Q: What does HSE06 give for a (110) film of HfPtNiIn (about 9 Å thick, with Cd for the outermost In)?
A: The electron work function is 4.2 eV.